Computed values

According to GGA-PBEsol, polar orthorhombic (Pca21) Hf0.5Zr0.5O2 with S on 1.56% of the anion sites (stress-free, one quasi-random Hf16Zr16O63S cell, uniform polarization reversal with the polar and spacer layers swapping roles) (remark: not checked against measurements; another path to the same state is lower) has a barrier height for polarization switching of 90.1 meV per formula unit.
According to DFT-LDA, Pca2₁ HfO<sub>2</sub> with 6.25% Mg on cation sites, compensated by vacancies on 3.12% of O sites (ε = -2% (biaxial), (001) film, Hf<sub>30</sub>Mg<sub>2</sub>O<sub>62</sub> SQS supercell, uniform P reversal, oxygen moving across the cation planes via a Pbcm structure) (remark: not checked against measurements) has a barrier height for polarization switching of 144.7 meV per formula unit, an energy difference between the reversed and initial states at fixed dopant positions of 18.2 meV per formula unit and a half the switched polarization along c of 70.2 μC cm⁻².
According to HSE06 on r²SCAN+rVV10 geometries, wz-GaN:Li,Zr with 12.5% Li and 25% Zr as percentages of all cation sites (zero stress, single Ga<sub>30</sub>Zr<sub>12</sub>Li<sub>6</sub>N<sub>48</sub> SQS, lowest-energy unconstrained switching path found, 48 f.u. reversed) (remark: not checked against measurements) has a barrier height for polarization switching of 59.0 meV per formula unit.
At the r²SCAN level, Pca2₁ HfO<sub>2</sub> with 6.25% In on cation sites, compensated by vacancies on 1.56% of O sites (uniform switching with polar-spacer interchange, (111) film, ε<sub>biax</sub> = +2%, one quasirandom Hf<sub>30</sub>In<sub>2</sub>O<sub>63</sub> cell) (remark: not checked against measurements; another path to the same state is lower) shows a barrier height for polarization switching of 45.2 meV per formula unit.